Calculated properties

ZrRuFeAl in F-43m
functional: PBEsol+DMFT
maximum long-time d-shell magnetic moment in the paramagnetic phase: 0.690 μ_B
maximum instantaneous local moment of a d shell: 1.823 μ_B
ratio of the quasiparticle effective mass to the band mass: 1.549

FeGe2 in I4/mcm, [110], [001] shear strain component = +4.5%
functional: PBEsol+DMFT
maximum long-time d-shell magnetic moment in the paramagnetic phase: 0.815 μ_B
maximum instantaneous local moment of a d shell: 1.833 μ_B
ratio of the quasiparticle effective mass to the band mass: 2.299

TaMoAsP in Imm2, under uniaxial strain of +0.75% in the [100] direction
functional: PBEsol+DMFT
maximum long-time d-shell magnetic moment in the paramagnetic phase: 0.055 μ_B
maximum instantaneous local moment of a d shell: 1.738 μ_B
ratio of the quasiparticle effective mass to the band mass: 1.053

CoInAl2 in Cmcm
functional: PBEsol+DMFT
maximum long-time d-shell magnetic moment in the paramagnetic phase: 0.100 μ_B
maximum instantaneous local moment of a d shell: 1.322 μ_B
ratio of the quasiparticle effective mass to the band mass: 1.155

Mo2CrRuN4 in P-3m1, P-3m1 order with 9% unlike pairs
functional: PBEsol+DMFT
maximum long-time d-shell magnetic moment in the paramagnetic phase: 1.074 μ_B
maximum instantaneous local moment of a d shell: 2.159 μ_B
ratio of the quasiparticle effective mass to the band mass: 1.441

Ba2Nb5O9 in P4/mmm, +1.5% biaxial strain in the (100) plane
functional: PBEsol+DMFT
maximum long-time d-shell magnetic moment in the paramagnetic phase: 0.151 μ_B
maximum instantaneous local moment of a d shell: 1.556 μ_B
ratio of the quasiparticle effective mass to the band mass: 1.159

Mn2IrCo2PtAl2 in Imma
functional: PBEsol+DMFT
maximum long-time d-shell magnetic moment in the paramagnetic phase: 3.583 μ_B
maximum instantaneous local moment of a d shell: 3.739 μ_B

Ni3In2Sn3 in R-3m
functional: PBEsol+DMFT
maximum long-time d-shell magnetic moment in the paramagnetic phase: 0.086 μ_B
maximum instantaneous local moment of a d shell: 0.959 μ_B
ratio of the quasiparticle effective mass to the band mass: 1.331